Calculated properties

We ran HSE06 on r2SCAN+rVV10 geometries on an unsupported (110) nanosheet comprising 6 cationic layers of t-HfO2 (P42/nmc) (indexed with a = 3.6 Å, b = 3.6 Å, c = 5.2 Å, coverage of 1 NH3 per 26 Å² on each surface) (remark: not checked against measurements; it may have no barrier to the lower form; sensitive to the arrangement of H; only metastable; the k-mesh can miss a band edge) and found that its bulk-referenced electron affinity (average of the two surfaces) is 1.21 eV.
When a freestanding Hf0.5Zr0.5O2 membrane with (110) faces and 8 cation layers, derived from the monoclinic P21/c polymorph (layered Hf/Zr ordering, 1 adsorbed HCl per face, 38 Å² surface cell) is calculated with r2SCAN+rVV10 (remark: not checked against measurements; sensitive to the arrangement of H; the k-mesh can miss a band edge), the E_EA from the bulk CB edge on the high-vacuum-level side of the film is 3.89 eV and the E_ea relative to the bulk conduction-band edge (face with the lower vacuum energy) is 3.76 eV.
We ran one-shot HSE06 on r2SCAN+rVV10 orbitals and geometries on a free-standing (101)-oriented anatase TiO2 film (I41/amd, 6 cation layers thick) (2×1 cell, bare, doped with 2 N for O and 1 O vacancy per 39 Å² cell, dopants in the outermost cation layer) (remark: not checked against measurements; one-shot gaps come out too wide in this compound; the k-mesh can miss a band edge) and found that its χ (dopant-side surface) is 3.41 eV, its EA (far face) is 4.24 eV and its theoretical bandgap (counting any surface states) is 3.42 eV.